Simulation summary

ZnInGaO₄ (#160), As replacing Zn, modeled as ordered, q = +3 defects at 1E20/cm³, 300 K, single-mode relaxation-time approximation, no phonon scattering by electrons or holes / HSE06 (partly with r2SCAN force constants) + T-matrix and Boltzmann transport (remark: the same calculation in r2SCAN missed its lab check on dopants that give free carriers; the defect's scattering is probably a little low; the real, disordered material conducts heat much less well) / phonon mean free path (MFP) at which cumulative κ reaches 50% of the total: 280 nm
amorphous InGaZnO_x (In/Ga/Zn molar ratio 4/1/1), O atom (neighbours Ga at 1.85 Å (which has 5 O), In at 2.17 Å (6 O), In at 2.23 Å (7 O), Zn at 2.46 Å (5 O); 2.44 Å from the defect) at interstitial H (charge -1; as H on metal; nearest metals Zn at 1.6 Å, In at 1.9 Å, Ga at 2.8 Å, In at 2.9 Å and Ga at 3.0 Å) / LAK ΔSCF on r2SCAN geometries (remark: not checked against measurements; a learned potential made the glass; usually not the lowest form at this charge; includes a lasting rearrangement of the glass; without the cell's charged background, about 0.2 eV higher per unit of positive charge) / O 1s core-level shift (CLS) from the mean O binding energy in the pristine film: -0.93 eV
gas-phase abstraction Co(Me-amd)2 + CH3 → Co(CH3NC(CH3)NCH2)(Me-amd) + CH4, Me-amd: N,N'-dimethylacetamidinate / ωB97X-D3(BJ) (remark: spin-contaminated) / change in entropy from reactants to products at 298 K and 1 bar: -9.1 J/(mol K) / ZPE contribution to the enthalpy of reaction: 7.6 kJ/mol
4H-SiC, Mg replacing Si, 4H polytype, charge 0, C3v symmetry, local vibrational mode: the 3rd highest of 3, mostly of atoms other than the defect's Mg, degenerate, in a phonon gap / RPBE at r2SCAN's lattice (remark: its lab check passed, but had no case like this) / harmonic frequency calculated in the 96-atom host supercell with one k-point: 646 1/cm
α-cristobalite SiO₂(101) with 4.9 single Si-OH groups per nm², reaction O-GeH3* + O3 → O-GeH2(OOOH)* (oxidant's insertion; following O-H* + Ge2H6 → O-GeH3* + GeH4; the grafted Ge is bonded to one O of the surface; GeH3 = germyl), periodic surface cell, 1.63 nm² / r2SCAN+rVV10 (remark: not checked against measurements) / adsorption energy before reaction (negative if bound): -0.36 eV / product energy referenced to the separated reactants: -3.10 eV / energy change from the separated reactants to the product, at the best site located: -3.35 eV
normal spinel MgAl₂O₄, Ce replacing Al / r2SCAN with HSE06 band edges (remark: not checked against measurements) / highest stable charge state: 1 e
electron attachment to an isolated MgH(NiPr₂) molecule with dissociation into neutral MgH and the NiPr₂⁻ anion / r2SCAN-D4//ωB97X-D3(BJ) (remark: not checked against measurements) / thermodynamic threshold energy at 0 K: 2.18 eV
gaseous MoCl4(NEtMe), name: tetrachloro(ethylmethylamido)molybdenum / binary-encounter-Bethe (BEB) theory on G0W0 levels//ωB97X-D3(BJ) (remark: not checked against measurements) / Maxwellian-averaged ionization rate coefficient at an electron temperature of 2 eV: 7.7e-16 m³/s / Maxwellian-averaged ionization rate coefficient at an electron temperature of 3 eV: 6.5e-15 m³/s / Maxwellian-averaged ionization rate coefficient at an electron temperature of 5 eV: 4.2e-14 m³/s / Maxwellian-averaged ionization rate coefficient at an electron temperature of 10 eV: 2.2e-13 m³/s